First-principles data

- t-HfO2, B-for-Hf substitution: r2SCAN meta-GGA (remark: this charge state isn't settled) B local moment for q = +2 (PAW sphere) -0.01 μB
- amorphous In-Ga-Zn oxide (In:Ga:Zn = 4:2:3), metal with a share of the trapped electrons at an O vacancy (charge 0): r2SCAN ΔSCF (remark: not checked against measurements; a learned potential made the glass; some sites may ionize in a larger cell; some sites include a lasting rearrangement of the glass) avg. ΔBE(In 3d) (21 In sites, vs. mean In BE of the defect-free film) -0.32 eV, In 3d CLS (min. of 21 In sites, site BE minus average In BE in the defect-free film) -0.87 eV, In 3d chemical shift with respect to the average In 3d binding energy in the defect-free film, highest of 21 sites where that atom is indium 0.09 eV, site-to-site variation (1σ) in the In 3d core-level shift across the 21 sites where the atom in question is In 0.25 eV, mean In 3d binding energy of the 3 sites bound to 3 O minus that of all In atoms in the defect-free film -0.16 eV, mean In 3d binding energy of the 11 sites bound to 4 O minus that of all In atoms in the defect-free film -0.33 eV
- aqueous cleavage of the Si-O bond of Si(CH2SiH3)(OH)2-OSiH3 (a cluster model of a low-k film or a silane's monolayer) by HF2⁻, 3 further explicit waters, etchant at 1 mol/L, associative path: PBE0-D3(BJ)/SMD//B3LYP-D4 (remark: this method missed its lab check) G(reactant complex) − G(separated reactants) at 25 °C 7.9 kJ/mol, free energy of TS1 (Si–F formation with H transfer) relative to the isolated reactants at 25 °C 68.6 kJ/mol, ΔG for forming the first intermediate, an adduct, from the separate reactants at 25 °C 40.1 kJ/mol, Gibbs free energy change from the isolated reactants to the second transition state (involving 3 H transfers) at 25 °C 78.3 kJ/mol, G_rel of intermediate 2 (adduct, 25 °C, reference: reactants at infinite separation) 46.5 kJ/mol, Gibbs free energy of TS3 (Si-O bond cleavage and H transfer) relative to the separated reactants at 25 °C 62.3 kJ/mol
- diamond cubic Si (space group Fd-3m), interstitial N, charge -1, atom: N with 2 Si at 1.64 Å, part of the defect: PBEsol ΔSCF on r2SCAN geometries (remark: such values missed their lab check; one k-point can split like atoms by about 0.3 eV) N 1s core-level binding energy shift relative to substitutional N on the Si site in charge state -1 -2.22 eV